Simulation summary

formula  symmetry  system  functional  remark  result
PdNb$_{2}$S$_{3}$Se$_{3}$  Cm  sheet, layer count 1  rev-vdW-DF2  doubtful  electron work function 5.41 eV
Zr$_{2}$Nb$_{2}$C$_{3}$(11$\bar{2}$0)  R$\bar{3}$m  6.4 Å thin film  DFT-PBEsol  -  average DOS within approximately ±0.2 eV of the Fermi level 0.717 states/eV per atom
Ti$_{5}$CuSb$_{2}$  C2/c  Zn incorporated on the Cu sublattice (Zn$_\text{Cu}$), 1 of 4 replaced  r2SCAN+rVV10  -  average DOS within approximately ±0.4 eV of the Fermi level 0.999 states/eV per atom
BaCuP$_{2}$O$_{7}$  P$\bar{1}$  neutral vacant O site (Va$_\text{O}$) (site 2 of 7), calculated in a cell of 44 atoms  DFT-PBEsol  doubtful: the moment doesn't fit the electron count, so bands are partly filled on this k-mesh  computed widest band gap in the vicinity of the Fermi level 3.070 eV; computed E$_{gap}$ (HOMO-LUMO) 0.000 eV